DFT results

At the PBEsol on r²SCAN+rVV10 geometries level, a vacuum-separated ZrO2 (101) slab containing 5 cation planes and constructed from the tetragonal structure (space group P42/nmc) (indexing cell: 3.6 × 3.6 × 5.2 Å, surface substitution: O → 2 F, count on each face: 4 per 45 Å² cell) (remark: not checked against measurements) shows an energy of the crystal that it was cut from relative to the bulk monoclinic (P21/c) phase of 78.7 meV per cation.
According to HSE06 hybrid DFT, a Si dangling bond (backed by two Si and one Ge, a centre of the Pb family) near the interface of SiO2 on Si0.5Ge0.5(001) coherently strained to Si (0.9 Å into the Si0.5Ge0.5 from interface 1, Fermi level at the VBM of Si0.5Ge0.5, against H2 molecules) (remark: one site in one model; not checked against measurements) has a formation energy from the H-passivated site (charge +1) of 1.53 eV, a formation energy from the H-passivated site (charge 0) of 1.16 eV and a formation energy from the H-passivated site (charge -1) of 1.46 eV.
At the optB86b-vdW on r²SCAN geometries level, Zn_Si in tetragonal MoSi2 (molybdenum silicide) in I4/mmm (remark: not checked against measurements; may not be converged with the cell's size) shows a solution energy (against bulk Zn and bulk Si) of 0.88 eV.
At the DFT (PBEsol) level, V-doped polar orthorhombic (Pca2_1) ZrO2 with V on 12.5% of the cation sites and compensating vacancies on 3.12% of the cation sites (stress-free, single Zr27V4O64 special quasirandom structure, collective polarization reversal through the nonpolar tetragonal intermediate) (remark: not checked against measurements; the tetragonal structure is distorted) shows a switching barrier of 73.0 meV per formula unit, an energy of the reversed state relative to the start, with the dopants left in place of 44.7 meV per formula unit and a spontaneous polarization (half the charge switched along c) of 40.0 μC/cm².
At the r²SCAN on r²SCAN+rVV10 geometries level, an N atom (in N2, which has no bond to the surface; bonded to N; one of 2 alike) of reacted N2O (split into N2 (with no bond to the surface) and O (on Si)) on bare Si(100), with buckled dimers (p(2×2)) (coverage 0.85 per nm²) (remark: other products may be lower) shows a Bader charge of N (ground state) of -0.18 e.
At the r²SCAN+rVV10 level, a slab model of the monoclinic HfO2 (111) surface (P21/c, free-standing, 5 cation layers) (2x1 slab supercell without adsorbates) (remark: not checked against measurements; the k-mesh can miss a band edge) shows an electron affinity (from the bulk band edge, mean of both faces) of 2.81 eV.
According to ωB97M(2) with measured sublimation enthalpies, the reaction Ru(acac)2(CO)2(g) + 2 CH3OH(g) → Ru(s) + 9/2 C2H4(g) + 3 CO2(g) + 2 HCHO(g) (acac: acetylacetonate) (remark: the same calculation in ωB97M-V missed its lab check) has a reaction enthalpy at 298 K of 3.95 eV.
At the r²SCAN+rVV10//rev-vdW-DF2 level, C6H6 adsorbed on Si-terminated tetragonal WSi2(112) (remark: the same calculation in rev-vdW-DF2 missed its lab check) shows an adsorption energy (negative if bound) of -1.11 eV and a formation energy (against CH4(g) and H2(g)) of 6.16 eV.
At the r²SCAN-D4//PBE0-D3(BJ) level, the gas-phase reaction GaCl2(NHEt) → GaHCl2 + HN=CHMe (remark: not checked against measurements) shows an activation enthalpy at 298 K (one step) of 145.3 kJ/mol.
At the r2SCAN meta-GGA level, a Zn atom (bonded to 4 O; 2.01 Å from the defect) at an O vacancy holding one H (charge -1; as H on metal; the missing O was bonded to 1 Ga and 3 Zn; nearest metals Zn at 1.8 Å, Zn at 1.9 Å, Zn at 2.0 Å, Ga at 3.0 Å and In at 3.3 Å) in InGaZnO4 in the amorphous phase (remark: not checked against measurements; a learned potential made the glass; it may ionize in a larger cell; metals trap two of the electrons, and in HSE06 such forms are almost never as stable as charge +1; without the cell's charged background, about 0.2 eV higher per unit of positive charge; with the core hole its sign may differ) shows an initial-state Zn 1s binding-energy shift (relative to its element's mean in the defect-free film) of 0.26 eV and an initial-state Zn 1s binding-energy shift (relative to the same atom without the defect) of 0.06 eV.
At the HSE06 (partly with r²SCAN force constants) + T-matrix and Boltzmann transport level, Zn_Si in beta-Si3N4 (q = -2, without phonon-carrier scattering, orientational average) (remark: the same calculation in r2SCAN missed its lab check on dopants that give free carriers; the defect's scattering is probably a little low; may not be converged in the phonon mesh; this method makes the pure crystal's conductivity far too high) shows a lattice thermal conductivity at 300 K (1e17 defects/cm³) of 203 W/(m K), a lattice thermal conductivity at 300 K (1e18 defects/cm³) of 197 W/(m K), a lattice thermal conductivity at 300 K (1e19 defects/cm³) of 156 W/(m K) and a lattice thermal conductivity at 300 K (1e20 defects/cm³) of 77.6 W/(m K).
According to ωB97M-V//ωB97X-D3(BJ), the gas-phase electron-impact dissociative ionization GaOF + e⁻ → F⁺ + GaO + 2e⁻ (remark: not checked against measurements) has a thermochemical threshold energy at 0 K of 22.00 eV.
At the r2SCAN meta-GGA level, an O atom (bonded to 3 In and 1 Zn; 2.75 Å from the defect) at an O vacancy holding two H (charge 0; as two H on metals; the missing O was bonded to 3 In and 1 Zn; nearest metals In at 2.0 Å, In at 2.5 Å, Zn at 2.5 Å, In at 2.7 Å and In at 2.8 Å) in amorphous In-Ga-Zn oxide (In:Ga:Zn = 5:1:3) (remark: not checked against measurements; a learned potential made the glass; includes a lasting rearrangement of the glass; with the core hole its sign may differ) shows an initial-state O 1s binding-energy shift (relative to its element's mean in the defect-free film) of 0.16 eV and an initial-state O 1s binding-energy shift (relative to the same atom without the defect) of 0.28 eV.
At the DFT (PBEsol) level, (Y, Nb) co-doped monoclinic ZrO2 (P21/c) with 6.25% Y and 6.25% Nb on the cation sites (in-plane lattice fixed to the polar phase's (001) plane at -2% biaxial strain, most stable orientation of this phase, one Zr28Y2Nb2O64 special quasirandom structure) (remark: not checked against measurements) shows a mean static permittivity (at fixed strain) of 20.3, a static permittivity normal to the film (at fixed strain, with its long axis along the film's normal and its twofold axis in the film's plane) of 16.8, a mean optical permittivity of 5.39, a lowest principal static permittivity (at fixed strain) of 16.6, a middle principal static permittivity (at fixed strain) of 21.5 and a highest principal static permittivity (at fixed strain) of 22.6.
At the harmonic transition-state theory on RPBE//rev-vdW-DF2 level, the reaction Rh(CH2CHCHCH2)(Cp)* → Rh(Cp)* + CH2CHCHCH2* on Rh(111) (remark: DFT didn't follow the whole path) shows a log10 of the forward rate constant in s⁻¹ (200 °C) of 6.8, a log10 of the forward rate constant in s⁻¹ (300 °C) of 7.9, a log10 of the forward rate constant in s⁻¹ (400 °C) of 8.6, a log10 of the backward rate constant in s⁻¹ (300 °C, per site at unit coverages) of -0.3 and a log10 of the reaction probability per collision from the gas (300 °C) of -4.7.
According to ωB97X-D3(BJ), an intermediate of the gas-phase reaction C6H5NH2 + SiCl(OSiH3)3 → HCl + Si(OSiH3)3(NHC6H5) (singlet, whose only reacting bonds are the old H-N and the new Si-N; second reactant: a molecular model of a chloride; surface modeled: silica) has an entropy at 298 K and 1 bar relative to the separated reactants of -227.9 J/(mol K) and a total Hirshfeld charge on the first reactant's atoms of 0.35 e.
According to PBE0-D3(BJ)//ωB97X-D3(BJ), the gas-phase dissociative electron attachment e⁻ + SnCpMe3 → SnCpMe2 + CH3⁻ (remark: not checked against measurements) has a thermochemical threshold energy at 0 K of 2.88 eV.
According to r²SCAN+rVV10, a C atom (in a molecule with no bond to the surface; bonded to 2 H, C and Ru; one of 2 alike) of intact adsorbed (2,4-dimethylpentadienyl)(ethylcyclopentadienyl)ruthenium on (101)-oriented α-cristobalite SiO2 with a single-silanol surface concentration of 4.9 × 10¹⁴ cm⁻² (adsorbate coverage of 0.61 per nm²) has a shortest bond length C-H of 1.08 Å, a longest bond length C-H of 1.09 Å, a bond length C-C of 1.43 Å, a bond length C-Ru of 2.17 Å and a height above the adsorbate-free surface's top heavy atom of 1.1 Å.
At the PBEsol on HSE06 geometries level, O_C in beta-SiC (3C polytype, charge +1, spin 1/2, about Td symmetry, nucleus: Si with 4 C at 1.88 to 1.92 Å, 2.99 Å from the atom with the most spin, mean of 12 alike) (remark: the cell is far too small for this state) shows a net spin on the atom (in its Voronoi cell) of 0.009 electrons.
At the HSE06 hybrid DFT level, Fe_Ti in rutile (TiO2) (charge +1, spin 3/2, about C2v symmetry, nucleus: Fe with 6 O at 1.77 to 2.04 Å, part of the defect and with the most spin) (remark: transition-metal guests' couplings missed their lab check; this charge is never the stable one; the ground state is unsure; the orbital term is left out, and may be large) shows a principal ⁵⁷Fe hyperfine value (smallest in size) of -13.5 MHz, a principal ⁵⁷Fe hyperfine value (middle in size) of -14.4 MHz, a principal ⁵⁷Fe hyperfine value (largest in size) of -15.8 MHz and a core-polarization part of the isotropic ⁵⁷Fe hyperfine coupling of -32.3 MHz.
At the r2SCAN meta-GGA level, H interstitial near the Ge(001) interface with GeO2 (4.2 Å into the Ge from interface 1, bonded to 2 Ge at charge +1, bonded to 1 Ge at charge -1, Fermi level at the VBM of Ge, against H2 molecules) (remark: one site in one model; not checked against measurements) shows a formation energy (charge +1) of 1.27 eV and a formation energy (charge 0) of 1.42 eV.
According to r²SCAN + Kubo-Greenwood on PBEsol geometries, the amorphous phase of Mo65C35 (liquid-quenched, without atomic vibrations) (remark: this method missed its lab check on glasses; some light atoms bonded to each other; a learned potential made the glass) has a residual resistivity of 139 μΩ cm.
According to r2SCAN meta-GGA, an O atom (bonded to 3 In and 1 Zn; 3.54 Å from the defect) at interstitial H (charge +1; as a hydroxyl; nearest metals Zn at 2.3 Å, In at 2.6 Å, In at 2.7 Å, In at 2.8 Å and In at 2.8 Å) in non-crystalline In-Zn oxide of metal composition In:Zn = 2:1 (remark: not checked against measurements; a learned potential made the glass; without the cell's charged background, about 0.2 eV higher per unit of positive charge; with the core hole its sign may differ) has an initial-state O 1s binding-energy shift (relative to its element's mean in the defect-free film) of 0.32 eV and an initial-state O 1s binding-energy shift (relative to the same atom without the defect) of 0.27 eV.
At the PBEsol on r²SCAN+rVV10 geometries level, a rutile cell of 8 TiO2 formula units in which 1 Be and 1 W occupy Ti sites (energetically most favorable arrangement found, stress-free (P1), referred to the ideal rutile cell with a ≤ b) (remark: not checked against measurements; the rutile cell is partly reconstructed) shows a mean Born effective charge of Ti along a of 5.60 e, a mean Born effective charge of Ti along b of 5.73 e, a mean Born effective charge of Ti along c of 6.37 e, a mean Born effective charge of W along a of 8.14 e, a mean Born effective charge of W along b of 8.29 e and a mean Born effective charge of W along c of 7.02 e.
According to r²SCAN ΔSCF, an O atom (of a hydroxyl; neighbours In at 2.31 Å (which has 6 O), In at 2.32 Å (6 O), In at 2.49 Å (6 O); H at 0.970 Å; 0.97 Å from the defect) at interstitial H (charge -1; as a hydroxyl; nearest metals In at 2.6 Å, In at 2.7 Å, In at 2.7 Å, In at 2.8 Å and In at 2.9 Å) in In2O3 in the amorphous phase (remark: a learned potential made the glass; it may ionize in a larger cell; metals trap two of the electrons, and in HSE06 such forms are almost never as stable as charge +1; without the cell's charged background, about 0.2 eV higher per unit of positive charge) has a core-level O 1s binding-energy shift (relative to its element's mean in the defect-free film) of 1.34 eV.
At the r²SCAN+rVV10 level, Mg and Si co-doped wurtzite AlN (12.5% and 12.5% of cation sites, respectively) (stress-free, Al36Mg6Si6N48 SQS supercell, one configuration, monodomain) (remark: this method missed its lab check) shows a piezoelectric constant d33 of 5.6 pm/V, a piezoelectric constant d31 of -2.3 pm/V, a piezoelectric constant d15 of -2.7 pm/V and a piezoelectric constant d33,f of a clamped film (along c) of 4.20 pm/V.
According to transition-state theory with Eckart tunneling on ωB97M-V//ωB97X-D3(BJ), Cl + In(CH3)3 → HCl + In(CH2)(CH3)2 (abstraction, gas phase) (remark: overstated, as the saddle lies below the reactants; the pair may be trapped as a complex) has a log10 of the reaction probability per collision (100 °C, high-pressure limit) of 0.0, a log10 of the reaction probability per collision (200 °C, high-pressure limit) of -0.2, a log10 of the reaction probability per collision (300 °C, high-pressure limit) of -0.5 and a log10 of the reaction probability per collision (400 °C, high-pressure limit) of -0.7.
At the r²SCAN+rVV10 level, the reaction MoCl5 → MoCl4* + Cl* at a full inhibitor layer of butylphosphonic acid (bound by BuPO3H2 → PC4H10O3* + ½ H2; 5.6 per nm²) on pristine (100) surface of TiN (A = 1.78 nm² per cell) (remark: not checked against measurements; a surface atom is drawn up, over an unknown barrier; from a constrained structure, not a true saddle; the adsorbed precursor is ionized, so this holds only at about one per cell) shows an activation barrier (from the adsorbed state) of 5.55 eV.
According to r²SCAN+rVV10, (cyclopentadienyl)trimethoxohafnium adsorbed on AlN(0001), with NH2 on three in four of the top Al atoms and NH3 on the rest (1.00 nm² cell) (remark: the polar slab has an unscreened field) has a shortest distance from the molecule's Hf to the surface's H of 3.31 Å and a net Bader charge of the adsorbed molecule of -0.01 e.
At the HSE06-D3(BJ)//r²SCAN+rVV10 level, the reaction O-H* + MoO2Cl2 → O-MoO2Cl* + HCl at a full inhibitor layer of isopropanol (bound by iPrOH + OH* → C3H7O* + H2O; 3.6 per nm²) on amorphous Al2O3 with 7.2 OH per nm² (1.11 nm² cell) (remark: not checked against measurements; one patch of a glass that a learned potential made; the slab has a lower form) shows a transition-state energy (relative to the separated reactants) of 0.07 eV, an activation barrier (from the adsorbed state) of 0.65 eV, a reaction energy (from the separated reactants to the adsorbed products) of -0.07 eV and a reaction energy (from the separated reactants to the separated products) of -0.01 eV.
At the r²SCAN+rVV10 level, the reaction I(g) → I(surface) on initially unpassivated aluminum (111) surface with iodine adsorbed to an areal density of 3.6 atoms/nm² (surface area of 0.83 nm² per cell) (remark: this method missed its lab check) shows a mean reaction energy (from zero up to this coverage) of -2.52 eV.
According to r²SCAN with HSE06 band edges, C_i in B-Ta2O5 (remark: a lower state may be missing) has a zero phonon line (hole capture at charge -2) of 3.75 eV, a relaxation energy (hole capture at charge -2) of 1.22 eV, a mean phonon energy (hole capture at charge -2) of 53 meV, a classical barrier to nonradiative capture (hole capture at charge -2) of 1.31 eV and an emission width at 300 K (hole capture at charge -2) of 0.68 eV.